First-principles data

According to r²SCAN+rVV10//rev-vdW-DF2, the reaction MoO2(acac)* → MoO2* + acac* on Mo(321) (acac: acetylacetonate) (remark: the same calculation in rev-vdW-DF2 missed its lab check; a lower path, on which other bonds change too, may exist; a much lower path may exist) has an activation barrier relative to the adsorbed reactant of 2.08 eV.
At the r²SCAN with HSE06 band edges level, indium at the aluminum position in normal spinel MgAl2O4 (remark: may be too deep) shows a zero-phonon line for hole capture in charge state -2 of 6.44 eV, an E_rel (h⁺ capture at q = -2) of 1.52 eV, a mean phonon energy of the q → q + 1 hole-capture transition with q = -2 of 61 meV, a lower bound to the Huang-Rhys S factor for hole capture at a centre in charge state -2 of 25.0, a ΔEb (classical, nonradiative hole capture, q = -2) of 3.96 eV and an emission bandwidth at 300 K for hole capture by a center of charge -2 of 0.79 eV.
According to r²SCAN ΔSCF on r²SCAN+rVV10 geometries, a surface Al atom (bonded to 5 O; 0.9 Å below the surface's top heavy atom) of pristine surface of amorphous Al2O3 (remark: one small patch, and a learned potential made the glass) has an Al 2p3/2 core-level shift with respect to the substrate line of -0.22 eV, an Al 2p3/2 initial-state shift vs. the substrate line of -0.47 eV and a relaxation contribution to the Al 2p3/2 chemical shift with respect to the substrate peak of 0.25 eV.
According to r2SCAN, hexagonal wurtzite AlN having Be on 6.25% of its cation sites and compensating vacancies on 2.08% of its N sites (relaxed lattice parameters and positions (zero stress), one Al45Be3N47 SQS, no configurational averaging) (remark: the same calculation in r2SCAN+rVV10 missed its lab check) has a kt^2 of 6.9 %.
According to rev-vdW-DF2//r²SCAN+rVV10, the reaction O-H* + BCl3 → O-BCl2* + HCl on amorphous SiO2 with 4.1 OH per nm² (1.45 nm² cell) (remark: not checked against measurements; one patch of a glass that a learned potential made; the slab has a lower form) has a ΔE_rxn (separated reactants → adsorbed products) of -0.75 eV, an overall reaction energy, separated reactants to separated products of -0.42 eV and a desorption energy of the gaseous by-product of 0.33 eV.
According to r²SCAN with semicore states, an In atom (bonded to 5 O at 2.07 to 2.28 Å) in a-InGaZnO4 at a low density of 5.53 g/cm³ (defect-free quenched configuration #2) (remark: such values missed their lab check, which had only other elements; a learned potential made the glass; the sign means little, as η is near 1) has a ¹¹⁵In quadrupolar coupling constant C_Q of -108 MHz.
At the r2SCAN level, the shifted (110) APB in InAs (F-43m, no. 216) (with an in-plane translation away from the ideal structure) shows a normal displacement across the fault (positive for expansion) of 0.401 Å.
According to RPBE//rev-vdW-DF2, the reaction Ru(EtCp)2* + H* → Ru(EtCp)* + EtCpH* on Al-terminated RuAl(100) (EtCpH: 1-ethylcyclopentadiene) (remark: only an estimate, as no saddle converged) has an activation energy Ea (reference: reactants adsorbed separately) of 2.72 eV.
At the RPBE on r²SCAN geometries level, Ni on C's site in WC (P-6m2) (rich limits set by the pure elements or spontaneous vacancies, ignoring other compounds) (remark: not checked against measurements) shows a heat of solution of bulk nickel at the W-rich limit of 5.02 eV and a heat of solution of bulk nickel at the C-rich limit of 5.42 eV.
According to scalar-relativistic r²SCAN, a pair of neutral Na and Tc atoms in vacuum (state: lowest found, ratio: interaction energy / unscreened nuclear repulsion energy) (remark: not checked against measurements) has a Coulomb screening function at an internuclear distance of 0.5 Å of 0.0693, a Coulomb screening function at an internuclear distance of 0.6 Å of 0.0456 and a Coulomb screening function at an internuclear distance of 0.7 Å of 0.0312.
According to unimolecular rate theory on ωB97M-V//PBE0-D3(BJ), gaseous WOBr2 (10 Pa in N2 carrier gas at 100 Pa) (remark: this method missed its lab check on main-group rates; a ground state's spin is unsure) has a log10(k_max / s⁻¹) for total one-step unimolecular decomposition at 100 °C, with k_max an upper bound of -39.1, a log10(k_max / s⁻¹) for total one-step unimolecular decomposition at 200 °C, with k_max an upper bound of -28.2, a log10(k_max / s⁻¹) for total one-step unimolecular decomposition at 300 °C, with k_max an upper bound of -21.2 and a log10(k_max / s⁻¹) for total one-step unimolecular decomposition at 400 °C, with k_max an upper bound of -16.3.
At the LDA level, SrTiO3 with the perovskite structure ((001) film clamped to the lattice of SrIrO3, space group Ima2, pseudocubic axes a ≤ b) (remark: not checked against measurements; its symmetry isn't settled; omits the quantum motion that keeps real SrTiO3 non-polar) shows an average polar displacement of Ti along a of 0.068 Å, an average polar displacement of Ti along b of 0.068 Å and a polar displacement parallel to c averaged over titanium sites of 0.000 Å.
According to B3LYP-D4/C-PCM with no outer waters, [NiCl3(H2O)3]⁻(aq) (spin-1 octahedral complex) has an O-H bond distance (most positive H) of 0.973 Å, a ZPVE of 199.4 kJ/mol and a co-ordination number of the nickel centre of 6.
At the rev-vdW-DF2 level, the reaction Al(C2H5)F* → Al(C2H5)* + F* on Al-terminated Al3Ti(110) (remark: this method missed its lab check) shows an activation barrier relative to the adsorbed reactant of 0.51 eV.
At the r²SCAN ΔSCF on HSE06 geometries level, an O atom (bonded to 1 H at 0.98 Å, 1 Al at 1.97 Å and 1 In at 2.06 Å; bonded to the added H; 2.0 Å into the amorphous In3GaZn2O8 from the interface) at an O vacancy with added H (charge +3; 2.2 Å into the amorphous In3GaZn2O8 from the interface) in a stack of amorphous Al2O3 on amorphous In3GaZn2O8 (remark: atoms' shifts narrowly missed their lab check; one small model of the interface; includes a wider rearrangement of the stack; atoms move off their sites; the passivant doesn't stay bonded at the defect) shows an EB − ⟨EB⟩ for O 1s (average taken inside the amorphous In3GaZn2O8 without the defect) of 2.45 eV.
According to r2SCAN, 4H-SiC (P63mc) with N on 2.08% of the Si sites (1.0×10²¹ cm⁻³) (periodic array of neutral dopants, site beside 4 C (hexagonal), at the undoped r2SCAN lattice, site symmetry 3m, no spin-orbit coupling) (remark: not checked against measurements; another form is close in energy, and other methods may prefer it) has an energy shift upon doping of the lowest majority-spin level of the split conduction band minimum of -0.114 eV, a share of spectral weight held by the lowest level resulting from the splitting of the majority-spin CBM of 21 %, an energy shift upon doping of the second-lowest majority-spin level of the split conduction band minimum of 0.084 eV, a spectral weight of the second-lowest level into which the conduction band edge splits (majority spin) of 65 %, a shift on doping of the third-lowest level into which the conduction band edge splits (majority spin) of 0.128 eV and a spectral weight of the third-lowest level into which the conduction band edge splits (majority spin) of 9 %.